DFT results

Crystal & Space group & System & Method & Remark & Result \\
\hline
Cl atom loss from gas-phase HfHCl2⁻ to give HfHCl⁻ & - & - & ωB97M-V//ωB97X-D3(BJ) & not checked against measurements & D(0 K) 5.41 eV \\
Ge-doped wurtzite GaN with Ge on 18.8% of cation sites and charge-compensating vacancies on 6.25% of cation sites & - & fully relaxed Ga36Ge9N48 supercell, one special quasi-random structure & r2SCAN+rVV10 & - & mean BEC of Ga perpendicular to c 2.66 e; mean Born effective charge of gallium parallel to the c axis 2.80 e; mean BEC of Ge perpendicular to c 3.14 e; mean Born effective charge of germanium parallel to the c axis 3.22 e; mean BEC of N perpendicular to c -2.58 e; mean Born effective charge of nitrogen parallel to the c axis -2.70 e \\
Ru(0001) with a quarter monolayer of atomic oxygen adsorbed at hcp hollows in a (2×2) arrangement & - & surface Ru atom (bonded to 9 Ru, and to O of the adsorbate; 1.2 Å below the adsorbate-free surface's top heavy atom) beside intact adsorbed iPrOH, surface coverage 0.99 nm⁻² & RPBE ΔSCF on r2SCAN+rVV10 geometries & - & ruthenium 3d5/2 electron binding energy below the Fermi level after calibration against a single experimental peak 279.73 eV; EB(Ru 3d5/2) − EB(substrate Ru 3d5/2) -0.26 eV \\
CHCHCHCHCH* → CHCHCHCCH* + H* on the Si-terminated NbSi2(10-12) surface & - & - & r2SCAN+rVV10//rev-vdW-DF2 & not checked against measurements & reaction energy with each species adsorbed separately -0.47 eV \\
isolated neutral Li–Bi atom pair & - & collision treated classically, repulsive wall only, lowest state found, as a function of relative translational energy & scalar-relativistic PBE0 & not checked against measurements & σMT(E = 100 eV) 2.49 Å²; σMT(E = 300 eV) 1.34 Å²; σMT(E = 1000 eV) 0.584 Å²; σMT(E = 3000 eV) 0.244 Å² \\
wz-AlN:Ga,La with 8.33% Ga and 8.33% La as percentages of all cation sites & - & zero stress, one Al40Ga4La4N48 special quasirandom structure (SQS), single-domain & PBEsol & the same calculation in r2SCAN+rVV10 missed its lab check & piezoelectric coefficient d33 7.2 pm/V; piezoelectric coefficient d31 -3.1 pm/V; piezoelectric coefficient d15 -6.1 pm/V; effective piezoelectric coefficient d33,f of a clamped film along c 5.11 pm/V \\
CH3N(CH)CH3 adsorbed on Al/Co-terminated CoAl(110) & - & - & rev-vdW-DF2 & this method missed its lab check; some starts fell apart, so it may be short-lived & formation energy relative to CH4(g), NH3(g) and H2(g) 2.41 eV \\
hydroxylated α-quartz SiO2(0001) (9.7 geminal silanols per nm²) with 3.5 OH per nm² exchanged for Cl & - & removal of one surface atom as SiCl4(g), in-plane supercell area: 1.44 nm2 & rev-vdW-DF2//r2SCAN+rVV10 & not checked against measurements; an upper bound & removal energy at the easiest site found, with any ligands taken from the surface 7.38 eV \\
amorphous Ga2O3 & - & O atom (bonded to 3 Ga at 1.87 to 1.93 Å) (the lower in coupling of 2 such), melt-quench model no. 1, without defects & HSE06 on r2SCAN geometries & such values missed their lab check; a learned potential made the glass & electric quadrupole coupling constant C_Q of the O-17 nucleus 6.05 MHz \\
EtCOOH adsorbed on bare β-Mo2N(001) & - & molecular adsorption, coverage 0.69 nm⁻² & r2SCAN+rVV10 in VASP & this method missed its lab check; the surface is metastable, as it has a lower form & binding energy to the surface (negative if bound) -1.98 eV \\
CrB-type vanadium monoboride & Cmcm, #63 & - & PBEsol & not checked against measurements & ballistic conductance per unit area across the (111) plane 0.567 ×10¹⁵ S/m²; ⟨G/A⟩ in the ballistic limit, averaged over all plane normals 0.589 ×10¹⁵ S/m² \\
otherwise H-covered Si(001)-2×1 & - & reaction Si2H6(g) → SiH3* + SiH3* (dissociative adsorption; SiH3 goes to the Si atom and SiH3 to the Sn atom) at the two atoms of one dimer (bare Si and bare Sn), 2.36 nm² cell & rev-vdW-DF2//r2SCAN+rVV10 & r2SCAN+rVV10 missed its lab check on barriers; one fragment hasn't reached its own site & activation barrier relative to the adsorbed state 0.42 eV; ETS − E(separated reactants) -0.08 eV; energetic span δE, max(Ej − Ei) with state j after state i 0.42 eV \\
gas-phase reaction Ge(CH2Ph)Cl3 → GeCl3 + CH2Ph & - & - & a collision-limit estimate on CCSD(T)//PBE0-D3(BJ) & not checked against measurements & log10 of an upper bound on the high-pressure rate constant in s⁻¹ at 200 °C -12.1; log10 of an upper bound on the high-pressure rate constant in s⁻¹ at 300 °C -6.5; log10 of an upper bound on the high-pressure rate constant in s⁻¹ at 400 °C -2.5 \\
ionizing electron–Mo(O2CH) collision yielding neutral Mo, a rearranged O2CH cation and 2 free electrons in the gas phase & - & - & ωB97M-V//ωB97X-D3(BJ) & not checked against measurements & thermodynamic threshold energy at 0 K 11.24 eV \\
C2H4* decomposition to CH2CH* + H* on the Si termination of C49-TiSi2(021) in the a < c < b cell setting & - & - & r2SCAN+rVV10//rev-vdW-DF2 & the same calculation in rev-vdW-DF2 missed its lab check & Ea from the adsorbed reactant 0.91 eV; energy of the activated complex relative to the reactant in the gas phase -0.50 eV \\
the gas-phase dissociative electron attachment e⁻ + RuF(OH) → RuF + OH⁻ & - & - & PBE0-D3(BJ)//ωB97X-D3(BJ) & not checked against measurements & thermodynamic threshold energy at 0 K 2.49 eV \\
cristobalite-like germanium diselenide & I-42d, #122 & Cl at the Se position & DD-RSH-CAM & a charge may not be stable; this method missed its lab check on levels & full width at half maximum of the emission band at 300 K for hole capture at charge 0 0.52 eV \\
(NH2 + H)/AlN(10-10) at full coverage (one NH2 atop each surface Al, one H atop each surface N) & - & band of the rock of NH2 bonded to Al (mixed with the Al-N stretch of NH2 bonded to Al; 6 modes per cell) at the reacting site before the step N-H* + MoO2Cl2 → N-MoO2Cl* + HCl, slab model with a cell area of 0.9 nm² & r2SCAN+rVV10 & not checked against measurements & IR intensity per cell with the field normal to the surface 36 km/mol \\
unimolecular decomposition of AsFBr(g) to AsF(g) and Br(g) & - & - & r2SCAN-D4//ωB97X-D3(BJ) & not checked against measurements & bond dissociation energy at 0 K 2.87 eV \\
gas-phase reaction Zn(allyl)Me → ZnMe + allyl & - & - & CCSD(T)//PBE0-D3(BJ) & not checked against measurements; the program warned about an electronic state & bond dissociation enthalpy at 298 K 257.2 kJ/mol \\
surface reaction cyclo[C(CCH2)CHCH(O)CHCHCH](ads) → cyclo[C(CCH)CHCH(O)CHCHCH](ads) + H(ads) on Mo(111) & - & - & optB88-vdW//rev-vdW-DF2 & the same calculation in rev-vdW-DF2 missed its lab check & Ea from the adsorbed reactant 0.56 eV \\
native copper oxide modeled as Cu2O(100) with 5.6 bridging OH nm⁻² & - & reaction HfCl4 → HfCl3* + Cl* at a full inhibitor layer of aniline (bound by aniline + OH* → C6H6N* + H2O; 4.2 per nm²), less one molecule per cell,, 1.43 nm² periodic slab model & r2SCAN+rVV10 & - & Bader partial charge on the reacting Cu atom in the transition-state structure 0.60 e; Bader partial charge on the reacting O atom in the transition-state structure -1.26 e; Bader partial charge on the reacting Hf atom in the transition-state structure 2.48 e; Bader partial charge on the reacting Cl atom in the transition-state structure -0.64 e \\
IGZO (InGaZnO4) & P2/m, #10 & O-Hf pair (O_{i}–Hf_{In}), Ga and Zn ordered in rows, charge 0, spin 1/2, on the In site with 6 O at a mean 2.19 Å, about Cs symmetry, nucleus: In with 6 O at 2.09 to 2.25 Å, 4.45 Å from the atom with the most spin, mean of 2 alike & r2SCAN on HSE06 geometries & this charge is never the stable one & quadrupolar coupling constant CQ of ¹¹⁵In 218 MHz; local spin population from Voronoi analysis 0.002 electrons \\
hydroxylated monoclinic HfO2 (-111) facet with 2.3 terminal OH and 2.3 μ-OH groups per nm² & - & C atom (in C3H9Si; bonded to 3 H and Si; one of 3 alike) of the adsorbed product of the step O-H* + SiMe3(NMe2) → O-SiMe3* + HNMe2, surface coverage 0.76 nm⁻² & PBEsol ΔSCF on r2SCAN+rVV10 geometries & its lab check passed, but had no case like this; the product may have lower forms & C 1s BE (vs. E_vac of the adsorbate-free surface, one-point calibration to experiment) 289.29 eV \\